With r2SCAN+rVV10, we obtain for the band of the Hf-N stretch of N bonded to two C and Hf (mixed with the skeletal bend at N bonded to two C and Hf; the 3rd highest in wavenumber of 3 such; one mode per cell) at the reacting site after the step O-H* + Hf(NEtMe)4 → O-Hf(NEtMe)3* + HNEtMe on a-SiO2 surface at a coverage of 4.1 OH/nm² (1.5 nm² surface cell) (remark: such values missed their lab check in r2SCAN+rVV10; one small patch, and a learned potential made the glass; the product may have lower forms) an ω_harm of 497 cm⁻¹ and a harmonic vibrational frequency upon H-to-D isotopic substitution of 448 cm⁻¹.
Calculations on the band of the wag of NH2 bonded to Hf (2 modes per cell) at the reacting site before the step N-H* + N-Hf(NH2)3* → (N)2Hf(NH2)2* + NH3 (earlier: HfCl4 binds at N-H and loses Cl as HCl, then NH3 replaces the grafted group's Cl with NH2, releasing HCl (three times)) on β-Si3N4(0001) with NH2 and NH coverages of 6.0 and 6.0 nm⁻² (1.5 nm² surface cell) with rev-vdW-DF2 (remark: such values missed their lab check in r2SCAN+rVV10; less sure, as it couples to atoms that were held) yield an ω_harm (intensity-weighted mean) of 457 cm⁻¹.
Calculations on a gain peak (mostly the O-H stretch of weakly hydrogen-bonded OH bonded to two Al; the highest in wavenumber of 3 such) in the infrared difference spectrum (after less before, reacting groups only, field normal to the surface, 20 cm-1 line width) of the step Ru(dmbd)(CO)3 → Ru(dmbd)(CO)2* + CO (dmbd = 2,3-dimethylbutadiene) on hydroxylated α-Al2O3(0001) slab bearing 15.3 bridging OH per square nanometer of surface (1.4 nm² surface cell) with r2SCAN+rVV10 (remark: such values missed their lab check in r2SCAN+rVV10; the product may have lower forms) yield an ω_harm of 3857 cm⁻¹.